Simulation summary

## low-density amorphous structure of InGaZnO4 at 4.75 grams per cubic centimetre, Ga atom (bonded to 4 O; to 5 O without the defect; 2.58 Å from the defect) at interstitial H (charge +1; as a hydroxyl; nearest metals Ga at 2.3 Å, Ga at 2.6 Å, In at 2.7 Å, Ga at 2.9 Å and Ga at 3.1 Å)
DFT-r2SCAN results
remark: not checked against measurements; a learned potential made the glass; includes a lasting rearrangement of the glass; without the cell's charged background, about 0.2 eV higher per unit of positive charge; with the core hole its sign may differ
initial-state ΔBE(Ga 1s) vs. the Ga mean in the defect-free film: 0.04 eV
initial-state Ga 1s core-level binding energy shift relative to the same atom in the defect-free structure: 0.37 eV

## amorphous In-Ga-Zn oxide (In:Ga:Zn = 2:3:1), Ga atom (bonded to 5 O; 2.66 Å from the defect) at interstitial H (charge +1; as a hydroxyl; nearest metals Ga at 2.4 Å, Ga at 2.7 Å, In at 2.7 Å, Zn at 2.8 Å and Ga at 2.9 Å)
DFT-r2SCAN results
remark: not checked against measurements; a learned potential made the glass; without the cell's charged background, about 0.2 eV higher per unit of positive charge; with the core hole its sign may differ
initial-state ΔBE(Ga 1s) vs. the Ga mean in the defect-free film: -0.14 eV
initial-state Ga 1s core-level binding energy shift relative to the same atom in the defect-free structure: 0.19 eV

## Ga2O3 (amorphous), Ga atom (bonded to 4 O; 2.46 Å from the defect) at interstitial H (charge -1; as H on metal; nearest metals Ga at 1.6 Å, Ga at 2.2 Å, Ga at 2.5 Å, Ga at 2.6 Å and Ga at 3.2 Å)
DFT-r2SCAN results
remark: not checked against measurements; a learned potential made the glass; usually not the lowest form at this charge; includes a lasting rearrangement of the glass; without the cell's charged background, about 0.2 eV higher per unit of positive charge; with the core hole its sign may differ
initial-state ΔBE(Ga 1s) vs. the Ga mean in the defect-free film: -0.06 eV
initial-state Ga 1s core-level binding energy shift relative to the same atom in the defect-free structure: -0.13 eV

## gallium zinc oxide (amorphous, 5 Ga per 1 Zn), Ga atom (bonded to 4 O; to 5 O without the defect; 2.14 Å from the defect) at an O vacancy (charge +2; the missing O was bonded to 4 Ga; nearest metals Ga at 1.9 Å, Ga at 2.1 Å, Ga at 2.2 Å, Ga at 2.4 Å and Ga at 3.6 Å)
DFT-r2SCAN results
remark: not checked against measurements; a learned potential made the glass; without the cell's charged background, about 0.2 eV higher per unit of positive charge; with the core hole its sign may differ
initial-state ΔBE(Ga 1s) vs. the Ga mean in the defect-free film: 0.67 eV
initial-state Ga 1s core-level binding energy shift relative to the same atom in the defect-free structure: 0.69 eV

## amorphous oxide with a metal composition of In:Ga:Zn = 1:2:1, Ga atom (bonded to 4 O; 3.16 Å from the defect) at an O vacancy (charge +2; the missing O was bonded to 2 In and 1 Ga; nearest metals In at 2.4 Å, Ga at 2.6 Å, Ga at 2.8 Å, In at 3.0 Å and Ga at 3.2 Å)
DFT-r2SCAN results
remark: not checked against measurements; a learned potential made the glass; without the cell's charged background, about 0.2 eV higher per unit of positive charge; with the core hole its sign may differ
initial-state ΔBE(Ga 1s) vs. the Ga mean in the defect-free film: -0.12 eV
initial-state Ga 1s core-level binding energy shift relative to the same atom in the defect-free structure: 0.10 eV

## indium gallium oxide (amorphous, 1 In per 5 Ga), Ga atom (neighbours O at 1.94, 1.96, 1.99 and 1.99 Å; H at 1.60 Å; nearest metal Ga at 2.96 Å; 1.6 Å from the defect) at interstitial H (charge -1; as H on metal; nearest metals Ga at 1.6 Å, In at 2.5 Å, Ga at 3.0 Å, Ga at 3.2 Å and Ga at 3.5 Å)
DFT-r2SCAN results
remark: not checked against measurements; a learned potential made the glass; usually not the lowest form at this charge; without the cell's charged background, about 0.2 eV higher per unit of positive charge; with the core hole its sign may differ
initial-state ΔBE(Ga 1s) vs. the Ga mean in the defect-free film: -0.39 eV
initial-state Ga 1s core-level binding energy shift relative to the same atom in the defect-free structure: -0.47 eV

## amorphous oxide with a metal composition of In:Ga:Zn = 1:1:2, Ga atom (bonded to 4 O; 2.67 Å from the defect) at interstitial H (charge +1; as a hydroxyl; nearest metals Zn at 2.3 Å, Ga at 2.4 Å, Ga at 2.7 Å, Zn at 2.9 Å and Zn at 3.1 Å)
DFT-r2SCAN results
remark: not checked against measurements; a learned potential made the glass; includes a lasting rearrangement of the glass; without the cell's charged background, about 0.2 eV higher per unit of positive charge; with the core hole its sign may differ
initial-state ΔBE(Ga 1s) vs. the Ga mean in the defect-free film: 0.01 eV
initial-state Ga 1s core-level binding energy shift relative to the same atom in the defect-free structure: -0.01 eV

## gallium zinc oxide (amorphous, 1 Ga per 1 Zn), Ga atom (bonded to 3 O and 1 H; to 4 O without the defect; 1.49 Å from the defect) at an O vacancy holding one H (charge -1; as H on metal; the missing O was bonded to 2 Ga and 2 Zn; nearest metals Ga at 1.5 Å, Ga at 1.6 Å, Zn at 1.9 Å, Zn at 2.4 Å and Zn at 2.9 Å)
DFT-r2SCAN results
remark: not checked against measurements; a learned potential made the glass; metals trap two of the electrons, and in HSE06 such forms are almost never as stable as charge +1; without the cell's charged background, about 0.2 eV higher per unit of positive charge; with the core hole its sign may differ
initial-state ΔBE(Ga 1s) vs. the Ga mean in the defect-free film: -0.08 eV
initial-state Ga 1s core-level binding energy shift relative to the same atom in the defect-free structure: 0.12 eV